Computed values

orthorhombic Ca2WC2 in Pnma, no. 62 was studied in DFT (r2SCAN), where its magnetic moment equals 0.00 μB per atom. tetragonal Li2MnCl4 in I4/mmm, no. 139 was studied in r2SCAN+U+rVV10, where its magnetic moment equals 0.00 μB per atom. NaEuPO4 in P-3m1 was studied in DFT (r2SCAN) (remark: the magnetic order is undecided), where its magnetic moment equals 1.00 μB per atom. BaSrMo2O6 in P4/mmm was studied in DFT (r2SCAN), where its magnetic moment equals 0.00 μB per atom. Within r2SCAN+U, MgZnFe4O8 in R3m is found to have a magnetic moment of 0.71 μB per atom. As measured, Mg0.5Zn0.5Fe2O4 (alloy, Fd-3m) has a saturation moment per atom of 0.7 μB. Within r2SCAN+rVV10, orthorhombic TlCuHfSe3 in Cmcm, no. 63 is found to have a magnetic moment of 0.00 μB per atom. Within DFT (r2SCAN), cubic V6Co16Si7 in Fm-3m, no. 225 is found to have a magnetic moment of 0.00 μB per atom. Within DFT (PBE), rhombohedral GaVO3 in R3c, no. 161 is found to have a magnetic moment of 0.40 μB per atom. triclinic LaFeI5Br in P1, no. 1 was studied in r2SCAN+rVV10, where its magnetic moment equals 0.00 μB per atom. tetragonal KRaGaTe5 in I4/mcm, no. 140 was studied in r2SCAN+rVV10, where its magnetic moment equals 0.00 μB per atom. Within DFT (r2SCAN), orthorhombic EuRhGa2 in Cmcm, no. 63 (remark: the magnetic order is undecided) is found to have a magnetic moment of 1.73 μB per atom. K3In2Br5 in I4/mmm was studied in r2SCAN+rVV10, where its magnetic moment equals 0.00 μB per atom. Within DFT (PBE), KH2F2(BF4) in C2 is found to have a magnetic moment of 0.00 μB per atom. Within DFT (r2SCAN), orthorhombic C2A in Pbam, no. 55 is found to have a magnetic moment of 0.00 μB per atom. orthorhombic SrEuSn2O6 in Cmmm, no. 65 was studied in DFT (r2SCAN) (remark: the magnetic order is undecided), where its magnetic moment equals 0.68 μB per atom. Within r2SCAN+rVV10, monoclinic AgZnI3 in Cm, no. 8 is found to have a magnetic moment of 0.00 μB per atom.